PBE0-D3(BJ)//ωB97X-D3(BJ) run on gaseous GaH3(thf), name: trihydrido(tetrahydrofuran)gallium (remark: not checked against measurements; the ion is at best metastable) finished: VDE (fragmented anion, loosely held together) = 1.24 eV
PBE0-D3(BJ)//ωB97X-D3(BJ) run on gaseous IrCp(CO), name: carbonyl(cyclopentadienyl)iridium (remark: not checked against measurements) finished: anion vertical detachment energy = 1.74 eV
B2GP-PLYP-D3(BJ)//ωB97X-D3(BJ) run on gaseous RuHCl, name: chlorohydridoruthenium (remark: not checked against measurements) finished: anion vertical detachment energy = 2.35 eV
ωB97M-V//ωB97X-D3(BJ) run on gaseous TaI3, name: tantalum triiodide (remark: not checked against measurements; probably a little low, as the bonds to iodine come out too short) finished: anion vertical detachment energy = 2.12 eV